Calculated properties

non-crystalline HfO$_2$ carrying 6.7 fluorine atoms per nm² of surface, surface Hf atom (bonded to 3 O and 3 F, and to S of the adsorbate; 2.7 Å below the adsorbate-free surface's top heavy atom) beside intact adsorbed EtSH, surface coverage 0.84 nm⁻² by HSE06 ΔSCF on r²SCAN+rVV10 geometries (remark: its lab check passed, but had no case like this; one small patch, and a learned potential made the glass; the surface is metastable, as it has a lower form; its calibration, in a metal, may not carry over; less sure for a transition metal in a compound) → E$_B$(Hf 4f7/2) (adsorbate-free surface E$_{vac}$ = 0, calibrated to one experimental line) 22.54 eV